r²SCAN+rVV10 run on a free-standing (011) film of 10 cation layers cut from monoclinic (P21/c) HfO2, bare (remark: not checked against measurements) finished: surface energy σ (mean of both faces) = 1.99 J/m2, energy above the bulk monoclinic (P21/c) polymorph = 461.9 meV per cation, magnitude of the vacuum potential step across the slab = 0.00 eV
r²SCAN on r²SCAN+rVV10 geometries run on a free-standing (101) film of 8 cation layers cut from polar orthorhombic (Pca21) ZrO2, polar axis c, with 1 × (OH⁻ added on the positive face and H⁺ added on the negative face) per 37 Å² cell (remark: not checked against measurements) finished: surface energy σ (mean of both faces, relative to the crystal and free H2O at 0 K) = 1.20 J/m2, relative energy ΔE taking the bulk m-phase (P21/c) and isolated H2O at 0 K as zero = 397.3 meV per cation, ΔE_bulk of the parent phase relative to the m-phase (P21/c) = 50.0 meV per cation, ΔE_rxn per pair of charges added to the faces (clean-slab reference, H2O consumed, exothermic if negative) = -3.243 eV
LDA on rescaled PBEsol geometries run on Ir (Fm-3m), (557) surface, unreconstructed, vicinal to (111) (remark: not checked against measurements) finished: surface energy σ = 3.10 J/m2
r²SCAN on r²SCAN+rVV10 geometries run on unsupported 6-cation-layer Hf0.5Zr0.5O2 (001) slab cleaved from the monoclinic P21/c phase, cations ordered in alternating Hf and Zr planes, 2 HF per surface, in-plane cell area 27 Å² (remark: not checked against measurements) finished: surface energy σ (mean of both faces, relative to the crystal and free HF at 0 K) = -0.78 J/m2, relative energy ΔE taking the bulk m-phase (P21/c) and isolated HF at 0 K as zero = -214.9 meV per cation, ΔE_bulk of the parent phase relative to the m-phase (P21/c) = 0.3 meV per cation, [E(slab + n HF) − E(bare slab) − n E(HF)]/n = -2.032 eV
PBEsol on r²SCAN+rVV10 geometries run on isolated Al2O3(100) slab of 6 cation layers built from the θ phase (C2/m), Miller indices referred to a 11.8 × 2.9 × 5.6 Å cell, 2×1 surface cell, 2 NH3 adsorbed per 33 Å² cell on each surface (remark: not checked against measurements) finished: surface energy σ (mean of both faces, relative to the crystal and free NH3 at 0 K) = 0.12 J/m2, formation energy from bulk corundum (α, R-3c) and free NH3 molecules at 0 K = 115.3 meV per cation, energy of the crystal that it was cut from relative to the bulk α (corundum, R-3c) phase = 94.7 meV per cation, [E(slab + n NH3) − E(bare slab) − n E(NH3)]/n = -0.619 eV
HSE06 on r²SCAN+rVV10 geometries run on free-standing wurtzite (P6_3mc) AlN(10-10) slab with 6 cation layers, both in-plane lattice parameters strained by -2%, bare faces (remark: not checked against measurements) finished: surface energy σ (mean of both faces, relative to the equally strained crystal) = 2.54 J/m2, energy relative to the bulk wurtzite (P63mc) phase without strain = 413.9 meV per cation, energy of the equally strained crystal that it was cut from relative to the bulk wurtzite (P63mc) phase without strain = 23.4 meV per cation, magnitude of the vacuum potential step across the slab = 0.00 eV